PBEsol gives BaCa2I5Br [Cm] an incompressibility of 15 GPa. rVV10 gives Br2ClY [C2/m] an incompressibility of 12 GPa. SevenNet-0 (machine-learned potential) predicts that Ge2Ni2Sc [I4/mmm] has an incompressibility of 128 GPa. r²SCAN predicts that GdGe2MgPt [I-4m2] has an incompressibility of 106 GPa. MACE-MPA-0 (machine-learned potential) predicts that HfO12Sn3Zn4 [P-1] has an incompressibility of 175 GPa. PBEsol gives Ba2CoCu2Ir3 [Pm] an incompressibility of 89 GPa. PET-OMat-S (machine-learned potential) gives As3Ga6NP2 [P3m1] an incompressibility of 70 GPa. PET-OMAD-S (machine-learned potential) predicts that LuIn4GaN6 [C2/m] has an incompressibility of 179 GPa. PBEsol predicts that InGa2P2As [I-4m2] has an incompressibility of 73 GPa. HSE06 gives Cu4NbRu [F-43m] an incompressibility of 197 GPa. PET-OMAD-S (machine-learned potential) gives Hf2W3 [R-3m] an incompressibility of 191 GPa. PBEsol gives AgMg2GaO4 [I-42m] an incompressibility of 119 GPa. MACE-MPA-0 (machine-learned potential) gives In2Al5N4As3 [Cm] (remark: doubtful: it relaxed to a cell whose proportions differ from the given one's by over 8%) an incompressibility of 103 GPa. MACE-MPA-0 (machine-learned potential) gives Ag2Au3Cd3 [C2/m] an incompressibility of 85 GPa. HSE06 predicts that Ag2S2Sr [P-3m1] has an incompressibility of 57 GPa. N12 predicts that Hg4MgSTe4 [I-4m2] has an incompressibility of 39 GPa.